Calculated properties

Ru7Al (space group Fm-3m)
functional: GGA-PBEsol
N(E) within ~0.2 eV of EF: 1.138 states/eV per atom

RhCuTe4 (space group P2/m), under uniaxial strain of -1.6% in the [100] direction
functional: r2SCAN+D3(BJ)
N(E) within ~0.2 eV of EF: 0.347 states/eV per atom

Pt2CoAl (space group P4/mmm)
functional: HSE
N(E) within ~0.2 eV of EF: 0.313 states/eV per atom
spin polarization P close to the Fermi level: -47.33 %
isotropic shear modulus μ (Hill approximation): 77.50 GPa
Hill-averaged Young's modulus: 206.0 GPa
C11: 265.6 GPa
C12: 170.6 GPa

PtPd6Ag (space group Fm-3m), on the lattice of PtPd6Cu
functional: HSE
N(E) within ~0.2 eV of EF: 1.199 states/eV per atom

Ru2GaAl (space group Fm-3m), in the unit cell of Co2GaAl
functional: r²SCAN
N(E) within ~0.2 eV of EF: 0.635 states/eV per atom
Fermi-surface average of vF: 6.171 10⁵ m/s
unscreened plasma energy averaged over polarisation directions: 8.272 eV
product of resistivity and electron mean free path, averaged over directions: 5.406 10⁻¹⁶ Ω m²

LaNiO3 (space group Imma), [010], [001] shear strain component = +0.75%
functional: HSE
N(E) within ~0.2 eV of EF: 0.176 states/eV per atom
E(ε) − E(0): 0.190 meV/atom
shearing stress: 0.719 GPa

Hf2WPd (space group P4/mmm), +3% uniaxial strain along [110]
functional: GGA-PBEsol
N(E) within ~0.2 eV of EF: 0.703 states/eV per atom
Fermi-surface average of vF: 4.143 10⁵ m/s
E(ε) − E(0): 10.09 meV/atom
uniaxial tensile stress (negative in compression): 5.731 GPa

Hf6CNO (space group P312), under uniaxial strain of -1.5% in the [1-100] direction
functional: HSE
N(E) within ~0.2 eV of EF: 0.472 states/eV per atom
E(ε) − E(0): 3.154 meV/atom
uniaxial tensile stress (negative in compression): -4.293 GPa

Ta3Nb2 (space group R-3m), in the unit cell of Ta3Mo2
functional: OFR2
N(E) within ~0.2 eV of EF: 1.252 states/eV per atom

Ti4GeC2P (space group P-6m2), in the unit cell of Hf4GeC2P
functional: LAK
remark: doubtful: the average over energy may be far from the value at the Fermi level itself, and can even change the other way
N(E) within ~0.2 eV of EF: 0.412 states/eV per atom

MgSc3Pt2 (space group P4/mmm)
functional: HISS
N(E) within ~0.2 eV of EF: 0.347 states/eV per atom
isotropic shear modulus μ (Hill approximation): 55.89 GPa
Hill-averaged Young's modulus: 140.1 GPa
C11: 191.1 GPa
C12: 78.34 GPa
C13: 59.27 GPa

Ca2CdSi (space group Fm-3m)
functional: GGA-PBEsol
N(E) within ~0.2 eV of EF: 0.323 states/eV per atom
Fermi-surface average of vF: 4.602 10⁵ m/s
isotropic shear modulus μ (Hill approximation): 29.18 GPa
Hill-averaged Young's modulus: 71.81 GPa
C11: 70.42 GPa
C12: 31.38 GPa

ScTa2Ru3 (space group P4/mmm), in the unit cell of LaTa2Ru3
functional: LAK
N(E) within ~0.2 eV of EF: 0.651 states/eV per atom

CuPt4 (space group I4/m), ε_biax = +0.8% in the (001) plane
functional: r²SCAN
N(E) within ~0.2 eV of EF: 1.151 states/eV per atom
E(ε) − E(0): 0.928 meV/atom
mean in-plane stress (negative in compression): 1.198 GPa

W2MoRu (space group Fm-3m), on the lattice of Nb2MoRu
functional: vdW-DF-C09
N(E) within ~0.2 eV of EF: 1.212 states/eV per atom
Fermi-surface average of vF: 3.581 10⁵ m/s

Tl4As3Bi (space group P-43m)
functional: r²SCAN
N(E) within ~0.2 eV of EF: 0.101 states/eV per atom

Ti3AuN (space group Pm-3m), +3% biaxial strain in the (001) plane, other dimensions held
functional: HSE
N(E) within ~0.2 eV of EF: 0.347 states/eV per atom
spin polarization P close to the Fermi level: 27.75 %
max. atomic spin moment ms: 0.516 μB
E(ε) − E(0): 9.051 meV/atom
mean in-plane stress (negative in compression): 9.347 GPa

Mg4Cu3In (space group P4/mmm)
functional: r2SCAN+D3(BJ)
N(E) within ~0.2 eV of EF: 0.256 states/eV per atom

BaAlAu2Zn (space group I-4m2)
functional: r²SCAN
N(E) within ~0.2 eV of EF: 0.486 states/eV per atom
unscreened plasma energy averaged over polarisation directions: 4.985 eV
intraband plasma energy for polarisation parallel to the basal plane: 5.628 eV
bare c-axis plasma frequency ωp,c: 3.346 eV
product of resistivity and electron mean free path, averaged over directions: 14.57 10⁻¹⁶ Ω m²
basal-plane resistivity scaling figure of merit (ρ0λ): 11.28 10⁻¹⁶ Ω m²

WTiN (space group C2/m)
functional: r²SCAN
N(E) within ~0.2 eV of EF: 0.590 states/eV per atom
unscreened plasma energy averaged over polarisation directions: 2.979 eV
product of resistivity and electron mean free path, averaged over directions: 16.61 10⁻¹⁶ Ω m²

TiNbN2 (space group Pmma)
functional: GGA-PBEsol
N(E) within ~0.2 eV of EF: 0.469 states/eV per atom
isotropic shear modulus μ (Hill approximation): 174.1 GPa
Hill-averaged Young's modulus: 441.8 GPa
Poisson's ratio (Voigt–Reuss–Hill average): 0.269
polycrystalline P-wave velocity: 8.816 km s⁻¹
shear sound speed (polycrystalline): 4.957 km s⁻¹

Ba2RuRhSn2 (space group P-4m2)
functional: GGA-PBEsol
N(E) within ~0.2 eV of EF: 0.697 states/eV per atom
isotropic shear modulus μ (Hill approximation): 21.45 GPa
Hill-averaged Young's modulus: 54.27 GPa
C11: 100.2 GPa
C12: 41.01 GPa
C13: 19.41 GPa

ScNbCo4 (space group F-43m), +2% biaxial strain in the (110) plane, other dimensions held
functional: AM05
N(E) within ~0.2 eV of EF: 1.364 states/eV per atom

B20 PtAl, [110], [001] shear strain component = +2.25%
functional: r²SCAN
N(E) within ~0.2 eV of EF: 0.192 states/eV per atom
E(ε) − E(0): 1.892 meV/atom
shearing stress: 1.842 GPa

AgZr (space group P-3m1)
functional: TM
N(E) within ~0.2 eV of EF: 0.867 states/eV per atom

SrNiAuGa (space group R3m)
functional: r2SCAN+rVV10
N(E) within ~0.2 eV of EF: 0.499 states/eV per atom
Fermi-surface average of vF: 6.339 10⁵ m/s

ZrNiCuAl (space group F-43m), ε_biax = +1.5% in the (001) plane
functional: TPSS
N(E) within ~0.2 eV of EF: 0.449 states/eV per atom
Fermi-surface average of vF: 3.640 10⁵ m/s
E(ε) − E(0): 2.848 meV/atom
mean in-plane stress (negative in compression): 2.586 GPa

TaZrMo2P4 (space group Pmm2), on the lattice of TaNbMo2P4
functional: DFT-LDA
N(E) within ~0.2 eV of EF: 0.328 states/eV per atom

Ag2CdVTe4 (space group I-42m)
functional: GGA-PBEsol
N(E) within ~0.2 eV of EF: 0.384 states/eV per atom
spin polarization P close to the Fermi level: 98.44 %
max. atomic spin moment ms: 1.204 μB

Pd4PtAg4 (space group I4/mmm)
functional: TM
N(E) within ~0.2 eV of EF: 0.503 states/eV per atom

Zr2As2O (space group C2/m)
functional: r²SCAN
N(E) within ~0.2 eV of EF: 0.159 states/eV per atom

CaAl3Ge (space group Cm)
functional: DFT-LDA
N(E) within ~0.2 eV of EF: 0.480 states/eV per atom